Calculated properties

crystal & case & theory & remark & result \\
\hline
CoSi$_2$ (fluorite, C1), Σ11 (113)[1-10] symmetric tilt GB, Co on Si site & Si site at 1.5 Å from the GB plane, 1 antisite/0.94 nm² & r²SCAN & not checked against measurements & energy change on moving the solute from a substitutional site in bulk CoSi$_2$ to the segregation site -0.40 eV \\
Ti substituting for Co at the coincidence interface of Si-terminated CoSi2(111) with Ta-terminated WC-type TaN(0001) & solute in place of Co, 1.5 Å away from the interface plane, areal density one solute per 0.86 nm², 7:12 cell matching, rotation angle 10.9°, TaN in-plane strains of -2.2% and -2.2% & r²SCAN & not checked against measurements; an idealized interface, with no sites tried inside the TaN & energy change on moving the solute from a substitutional site in bulk CoSi$_2$ to the segregation site -0.83 eV \\
substitutional Al on the Si site at the Si-terminated CoSi$_2$(111)/β-Si$_3$N$_4$(0001) coincidence interface & 1 solute per 0.49 nm², 4:1 surface unit cell match, twist angle 0°, Si$_3$N$_4$ strain -1.2% and -1.2% & r²SCAN & not checked against measurements; an idealized interface, with no sites tried inside the Si3N4 & energy of the solute at its most stable segregation site minus that on a substitutional site in bulk CoSi$_2$ -0.34 eV \\
Sb incorporated on the Si sublattice where Si-terminated CoSi$_2$(111) meets Ru(0001) in a coincidence lattice & occupying the Si lattice site 2.5 Å from the boundary plane, 0.86 nm² of interface per impurity atom, 7:13 surface cell coincidence, in-plane misorientation 5.2°, Ru slab strained by 2% and 2% & r²SCAN & not checked against measurements; an idealized interface, with no sites tried inside the Ru & energy change on moving the solute from a substitutional site in bulk CoSi$_2$ to the segregation site 0.43 eV \\
Si substituting for Co at the coincidence interface of Si-terminated CoSi2(111) with Si-terminated 3C-SiC(111) & substituting on the most open Co site, one antisite atom per 1.10 nm², matched at 9:13 surface cells, rotated by 13.9°, SiC strained by 1.5% and 1.5% & r²SCAN & not checked against measurements; an idealized interface, with no sites tried inside the SiC & energy change on moving the solute from a substitutional site in bulk CoSi$_2$ to the segregation site -0.01 eV \\